Simulation summary

Crystal  Symmetry  Case  Functional  Remark  Result
dissociative electron attachment to gas-phase BCl2(O2CH) producing BCl2⁻ and O2CH  -  -  r2SCAN-D4//ωB97X-D3(BJ)  not checked against measurements  thermodynamic energy threshold E_thr at 0 K 4.01 eV
single gas-phase pair of neutral Rb and Sb atoms  -  lowest electronic state found, positive when Sb carries the partial positive charge  scalar-relativistic r2SCAN  -  dipole at 1.3 Å internuclear separation -6.20 D; dipole at 1.4 Å internuclear separation -6.30 D; dipole at 1.5 Å internuclear separation -6.37 D; dipole at 1.6 Å internuclear separation -6.44 D; dipole at 1.8 Å internuclear separation -6.60 D; dipole at 2 Å internuclear separation -6.84 D
cubic iridium (Ir)  Fm-3m  bound vacancy–sulfur pair, S adjacent to 8 Ir, relative to the vacancy-free host and S2 gas  r2SCAN  not checked against measurements  dissolution energy neglecting zero-point vibrations 1.89 eV; dissolution energy including zero-point vibrational energy 1.91 eV
*MoF5 + *SiH3 → *MoF4 + *SiH3F on Si-terminated tetragonal-phase MoSi2(112)  -  -  harmonic transition-state theory on RPBE//rev-vdW-DF2  no saddle, as the path falls straight to the products; further bonds break past the saddle  log10 of the forward rate coefficient in s⁻¹ per surface site at 200 °C, for unit coverages of the reactants 4.6; log10 of the forward rate coefficient in s⁻¹ per surface site at 300 °C, for unit coverages of the reactants 5.8; log10 of the forward rate coefficient in s⁻¹ per surface site at 400 °C, for unit coverages of the reactants 6.7; common logarithm of the rate constant of the back reaction in s⁻¹ per site, at 300 °C and unit coverages 5.6
4H-SiC  P63mc  La on Si's site, on the 2a site with 4 C neighbours at a mean 1.88 Å  HSE06  not checked against measurements  ZPL (e⁻ capture at q = 0) 2.07 eV; Franck–Condon relaxation energy on electron trapping by the 0 charge state 0.46 eV; average phonon energy for electron capture in charge state 0 69 meV; lower-bound estimate of the Huang–Rhys parameter S for electron trapping in charge state 0 6.7; configuration-coordinate crossing-point barrier for electron capture by the 0 charge state 1.40 eV; emission peak energy for radiative electron capture in charge state 0 1.61 eV
gaseous ReH3  -  name: rhenium trihydride  binary-encounter-Bethe (BEB) theory on Hartree-Fock orbitals with an ωB97M-V threshold  not checked against measurements; Hartree-Fock's electronic state may differ from DFT's; a ground state's spin is unsure  total EI cross section (70 eV) 6.67 Å²; total EI cross section (100 eV) 6.35 Å²; total EI cross section (200 eV) 4.93 Å²; total EI cross section (500 eV) 2.87 Å²; total EI cross section (1000 eV) 1.74 Å²
orthorhombic scandium monosilicide (ScSi)  Cmcm  ideal stoichiometry  RPBE + transition-state theory with r2SCAN vibrations  the same calculation in r2SCAN missed its lab check on diffusion in compounds; a lower path may exist  activation energy for net-transport (non-tracer) diffusion of Sc along the c axis at 300 °C 4.03 eV; log₁₀ of the c-axis Sc diffusivity for net mass transport (not the tracer diffusivity) in cm²/s at 100 °C -54.8; log₁₀ of the c-axis Sc diffusivity for net mass transport (not the tracer diffusivity) in cm²/s at 300 °C -35.8; log₁₀ of the c-axis Sc diffusivity for net mass transport (not the tracer diffusivity) in cm²/s at 400 °C -30.5
amorphous-phase InGaZnO4  -  Zn atom (bonded to 4 O; 3.82 Å from the defect) at an O vacancy (charge +2; the missing O was bonded to 3 In and 1 Zn; nearest metals In at 2.2 Å, Zn at 2.3 Å, In at 2.4 Å, In at 2.6 Å and Ga at 3.1 Å)  HSE06 on r2SCAN geometries  such values missed their lab check; a learned potential made the glass  ⁶⁷Zn NQCC (C_Q) -20.6 MHz
a-HfO2 with an areal fluorine density of 6.7×10¹⁴ cm⁻²  -  ligand transfer F* + AlCl(CH3)2 → Cl* + AlF(CH3)2, which hands Cl to a top Hf atom (originally bonded to 5 F and 1 O), 1.19 nm² surface cell  r2SCAN+rVV10  not checked against measurements; one patch of a glass that a learned potential made; the surface is metastable, as it has a lower form  ΔE_ads before reaction (negative if bound) -1.98 eV; overall reaction energy, separated reactants to separated products 0.03 eV; ΔE_rxn (separated reactants → adsorbed products, before desorption) -1.86 eV; desorption energy of the volatile product 1.89 eV
gas-phase ion-pair formation e⁻ + GeMe3F → GeMe2F⁺ + CH3⁻ + e⁻  -  -  PBE0-D3(BJ)//ωB97X-D3(BJ)  not checked against measurements  thermodynamic energy threshold E_thr at 0 K 10.47 eV
uncovered, distorted (100) face of TaN in its cubic phase  -  C atom (bonded to H and 2 C, and to Ta of the surface; C-C 1.37 to 1.49 Å, C-surface Ta 2.78 Å; one of 2 alike) of intact adsorbed pyridine, adsorbate coverage of 0.65 per nm²  r2SCAN on r2SCAN+rVV10 geometries  the thin slab distorts; the surface is metastable, as it has a lower form  ground-state QTAIM charge of C -0.07 e; Bader charge on C in the core-hole state, including the charge of the hole -1.25 e; Bader electrons gained by the adsorbate upon core-hole creation (overestimates the charge transfer) 0.75; peak-to-peak variation of the initial-state carbon 1s shift among like atoms 0.06 eV
reaction NH3* → NH2* + H* on Ru(0001) precovered with 2.0 tmm per nm²  -  1.02 nm² cell, tmm: trimethylenemethane  harmonic transition-state theory on optB88-vdW//rev-vdW-DF2  the same calculation in rev-vdW-DF2 missed its lab check on clean surfaces' barriers; any barrier to entering the layer is left out  log10(reaction probability per collision from the gas) at 300 °C, site blocking by the layer ignored -4.7
gas-phase reaction Mo(NtBu)2(Me-amd)2 + NH3 → Mo(NtBu)2(NH2)(Me-amd) + HMe-amd  -  Me-amd: N,N'-dimethylacetamidinato  ωB97M(2)//ωB97M-V  not checked against measurements; the saddle lies below the separated products; the barrier from the reactants' complex may be much higher  one-step enthalpic barrier at 298 K, measured from the isolated reactants 21.9 kJ/mol
initially clean a-Al2O3 after O → 2 Cl exchange at 0.9 O sites per nm²  -  reaction O(surface) + Cl2(g) → 2 Cl(surface) + 1/2 O2(g), 1.11 nm² surface cell  RPBE//r2SCAN+rVV10  not checked against measurements; a rebuilt layer, which a real surface needn't reach; one patch of a glass that a learned potential made  average ΔE of reaction over the coverage range from zero to the present coverage -1.17 eV
amorphous indium gallium oxide with an atomic In:Ga ratio of 1:2  -  Ga atom (bonded to 5 O at 1.85 to 2.00 Å), quenched, defect-free, sample ID 1  r2SCAN  such values missed their lab check; a learned potential made the glass  C_Q (e²qQ/h) of ⁷¹Ga -17.1 MHz; EFG asymmetry parameter η 0.55
clean W(110) surface  -  Mo atom (in C5MoO5; bonded to 5 C, and to 4 W of the surface) of reacted Mo(CO)6 (split into C5MoO5 (on W) and CO (on W)), adsorbate coverage of 0.88 per nm²  r2SCAN+rVV10  other products may be lower  min. Mo-C bond distance 2.05 Å; longest Mo–C bond 2.19 Å; shortest adsorbate–surface Mo–W distance 2.73 Å; longest Mo–W bond length to the surface 3.22 Å; height relative to the topmost heavy atom of the surface before adsorption 2.2 Å
reaction of the Ta2O5 model cluster TaO(OH)2-OTaO(OH)2 with two molecules of HF in water that breaks the Ta–O bond  -  via initial addition of the incoming ligand to the metal, 1 M etchant as a preformed complex, 3 added explicit waters  ωB97M-V/C-PCM//B3LYP-D4  this method missed its lab check; includes the metal's uptake of water; the metal may hold too few waters; forms with a further bridge, which can be much lower, were left out  ΔG(TS4) vs. separated reactants (2 H transfers, 25 °C) -133.5 kJ/mol; Gibbs energy of the fourth intermediate relative to the separated reactants (with the bond whole and a new group other than water on the metal, 25 °C) -201.2 kJ/mol; free energy ΔG of the fifth activated complex (2 hydrogen transfers) relative to the separate reactants at 25 °C -142.5 kJ/mol; Gibbs energy of the fifth intermediate relative to the separated reactants (with the bond whole and a new group other than water on the metal, 25 °C) -144.3 kJ/mol; G_rel of the product complex (25 °C, reference: infinitely separated reactants) -196.3 kJ/mol
gas-phase reaction Mg(tBu)2 → Mg(tBu) + tBu  -  -  a collision-limit estimate on r2SCAN-D4//PBE0-D3(BJ)  not checked against measurements  upper-bound log10 k(p→∞) at 200 °C, with k in s⁻¹ 2.7; upper-bound log10 k(p→∞) at 300 °C, with k in s⁻¹ 5.7; upper-bound log10 k(p→∞) at 400 °C, with k in s⁻¹ 7.8
HfO2/SiO2/Si(110)  -  O atom (bonded to 2 Si at 1.64 Å with an angle of 129°; 3.0 Å from the defect's centre; 1.5 Å into the amorphous SiO2 from the Si/SiO2 interface at the channel's upper face) at a Si dangling bond (backed by three Si, a centre of the Pb family) (charge 0; spin moment 1 μB; 0.9 Å into the Si from the Si/SiO2 interface at the channel's upper face) in a stack  HSE06  one small model of the interface  ground-state IAO charge of O -0.92 e
zinc-blende aluminum antimonide  -  S atom occupying a Sb lattice site  DD-RSH-CAM  a charge may not be stable; this method missed its lab check  lowest value of q among the stable charge states -1 e
single gas-phase pair of neutral C and Re atoms  -  head-on impact, CM-frame energies, lowest electronic state obtained  scalar-relativistic r2SCAN  not checked against measurements; lacks spin-orbit coupling, which matters here  turning-point distance for a collision energy of 1 eV 1.303 Å; turning-point distance for a collision energy of 3 eV 1.267 Å; turning-point distance for a collision energy of 10 eV 1.178 Å; turning-point distance for a collision energy of 30 eV 1.038 Å; turning-point distance for a collision energy of 100 eV 0.838 Å
gas-phase dissociative ionization e⁻ + SiCpH → SiCp + H⁺ + 2 e⁻  -  -  ωB97M-V//ωB97X-D3(BJ)  not checked against measurements  thermodynamic energy threshold E_thr at 0 K 16.60 eV
the asymmetric 52.2° grain boundary (3 -4 0)/(2 -11 10) (Σ75) in CsCl-type RhAl  -  -  r2SCAN + Landauer transport  this method missed its lab check on pure metals' clean boundaries  RA product 5.48 fΩ m²; average electron reflection coefficient, incident from the (3 -4 0) grain 69.6 %; average electron reflection coefficient, incident from the (2 -11 10) grain 69.5 %; conductance per area from the Landauer formula 0.1271 ×10¹⁵ S/m²
diamond cubic silicon  Fd-3m  Al at an interstitial site, charge +2, spin 1/2, about Td symmetry, nucleus: Si with 4 Si at 2.35 to 2.36 Å, 9.73 Å from the atom with the most spin, mean of 12 alike  DD-PBE0 on HSE06 geometries  the isotropic part lacks core polarization  isotropic hyperfine interaction with the ²⁹Si nucleus -2.47 MHz; anisotropic HF interaction constant b for ²⁹Si (defined by A∥ = a + 2b) -0.29 MHz